At the GGA-PBEsol level, rhombohedral Mg7S2Se3Te2 in R3m (ε_biax = +2% in the (0001) plane) shows a strain perpendicular to the (0001) plane of -1.605 %.

At the SevenNet-0 (machine-learned potential) level, cubic AlAsBa2O6 in Fm-3m shows a polycrystalline longitudinal sound velocity of 5.884 km s⁻¹, a S-wave velocity of the polycrystalline material of 2.699 km s⁻¹ and an elastic-constant Debye temperature T_D of 390.7 K.